- Ag2GaSn (space group P21/m): r²SCAN EFG tensor eigenvalue Vzz for Ag 5.32 ×10²¹ V/m², asymmetry parameter η of the Ag EFG tensor 0.56, EFG tensor eigenvalue Vzz for Ga -7.67 ×10²¹ V/m², asymmetry parameter η of the Ga EFG tensor 0.75, size of the Ga NMR quadrupolar coupling CQ 31.7 MHz, highest Ga NQR frequency 17.3 MHz
- GeNaO5Sb (space group Pna2_1, no. 33): r²SCAN Ge 4s electron count per atom (filled states) 0.5, Ge 4s-band center vs. VBM (occupied states) -7.01 eV, Ge 4p electron count per atom (filled states) 1.0, Ge 4p-band center vs. VBM (occupied states) -3.78 eV, Sb 5s electron count per atom (filled states) 0.7, Sb 5s-band center vs. VBM (occupied states) -7.95 eV
- CeTe6Tl3U2 (space group C2/m, no. 12): HSE calculated minimum direct band gap 1.38 eV
- AsBaCrO6 (space group P312, no. 149): r²SCAN+U band-gap shift per unit pressure 8.5 meV/GPa, calculated change in band gap per unit volumetric strain -0.85 eV, calculated direct band gap deformation potential ∂Eg,dir/∂ln V -1.00 eV, logarithmic volume derivative of the magnetic moment 0.56, bulk modulus under hydrostatic loading 100 GPa
- AuRbTe3Zr (space group P2_1/m, no. 11): r²SCAN+rVV10 size of the Zr NMR quadrupolar coupling CQ 21.2 MHz, highest Zr NQR frequency 6.32 MHz
- WZn3Zr4 (space group P4/mmm, no. 123): r²SCAN modulus of rigidity (G) 51.1 GPa, Young's modulus (Y) 134 GPa, Poisson's ratio σ 0.31, calculated density 8.31 g/cm^3, bulk modulus under hydrostatic loading 120 GPa, Ranganathan–Ostoja-Starzewski anisotropy index 0.57
- Au5In2 (space group C2/c, no. 15): r²SCAN shortest Au–In bond length 2.83 Å
- C9H18ClN (space group P2_1, no. 4): r²SCAN+rVV10 mean C Bader volume 8.3 Å^3, mean H Bader volume 6.2 Å^3, mean N Bader volume 8.6 Å^3, mean Cl Bader volume 37.5 Å^3
- ordered Sr0.5Ca2.5Mn2GaO8 (space group Pm, no. 6): r²SCAN+U plasma frequency ωp 2.22 eV, RMS Fermi velocity 4.81 ×10⁵ m/s, interconnect figure of merit ρλ 50.8 ×10⁻¹⁶ Ω m², smallest principal plasma frequency 1.18 eV, ωp,max 2.60 eV, product of bulk resistivity and mean free path (ρ0λ) along the optimal axis 38.3 ×10⁻¹⁶ Ω m²
- Na5NdO16W4 (space group I4_1/a, no. 88): r²SCAN shifted to the HSE06 gap (remark: 4f levels left out) photon energy at which the direct absorption coefficient reaches 1 μm⁻¹ 6.40 eV, calculated onset–gap separation (E_onset − E_gap) 0.09 eV, photon energy at which the direct absorption coefficient reaches 10 μm⁻¹ 6.47 eV, α at 589 nm (direct transitions only) 0.00 per μm, photovoltaic efficiency limit of a 0.5 μm film from direct optical transitions 0.0 %
- FeSbSe (space group P2_1/c, no. 14): r²SCAN bulk modulus K 117 GPa
- CoH6NaRb2 (space group Fm-3m, no. 225): r²SCAN EFG tensor eigenvalue Vzz for Rb 0.00 ×10²¹ V/m², EFG tensor eigenvalue Vzz for Na 0.00 ×10²¹ V/m², EFG tensor eigenvalue Vzz for Co 0.00 ×10²¹ V/m², EFG tensor eigenvalue Vzz for H 1.00 ×10²¹ V/m², asymmetry parameter η of the H EFG tensor 0.00, size of the H NMR quadrupolar coupling CQ 0.069 MHz